DFT results

Compound & Space group & System & Functional & Remark & Surface energy σ [J/m^2] \\
\hline
TiAl$_{8}$(110) surface & I4/mmm & slab thickness = 12.2 Å & SevenNet-l3i5 (machine-learned potential) & - & 0.8 \\
NbRuP(001) surface & Pnma & slab thickness = 3.6 Å & PET-OMat-S (machine-learned potential) & - & 2.3 \\
MnTiF6 & Fm-3m & (001) surface, 15.8 Å film & MACE-MPA-0 (machine-learned potential) & - & 0.3 \\
YNi$_{2}$CuGa$_{4}$(10$\bar{1}$0) surface & R$\bar{3}$m & slab thickness = 4.7 Å & DFT-PBEsol & doubtful: the cells may differ in a second way, such as a distortion that only some of them made, so their differences needn't come from the stated change & 1.3 \\
PtPd2Cu & Cmcm & (001) surface, 7.6 Å film & DFT-r2SCAN & - & 1.8 \\
TaW$_{2}$Mo(010) surface & Immm & slab thickness = 4.5 Å & DFT-PBEsol & - & 3.3 \\
Hf$_{2}$CSb(11$\bar{2}$0) surface & R$\bar{3}$m & slab thickness = 5.1 Å & SOGGA & doubtful: it includes the strain energy of another functional's geometry & 2.2 \\
MnFe6Ge6 & P6/mmm & (10-11) surface, 3.8 Å film & DFT-r2SCAN & doubtful & 1.3 \\